DFT results

Crystal  Space group  Case  experimental value  Method  Result
WC-type MoC  -  (0001) in-plane biaxial strain of +1%  unstrained MoC (WC type, P-6m2): a = 2.898, c = 2.809 Å (298 K); unstrained MoC (γ, hexagonal, P-6m2): density 8.7 g/cm³  r²SCAN  lattice constant a 2.940 Å; lattice constant c 2.807 Å; density 8.531 g/cm³; mean distance to the nearest neighbour 2.203 Å; shortest distance from C to its first shell of neighbours 2.203 Å; longest distance from C to its first shell of neighbours 2.203 Å
Zn5S2Te3  R3m, #160  -  -  r²SCAN  lattice constant a 4.129 Å; lattice constant c 50.52 Å; density 5.167 g/cm³; mean distance to the nearest neighbour 2.458 Å